Co8SiGe3 (space group Pm) by DFT (PBEsol) -> avg. distance from Si to its 10 NNs 2.404 Å, avg. distance from Ge to its 10 NNs 2.430 Å
PtPdV6Si2Ge2 (space group Pm) by r2SCAN meta-GGA -> avg. distance from Si to its 10 NNs 2.613 Å, avg. distance from Ge to its 10 NNs 2.622 Å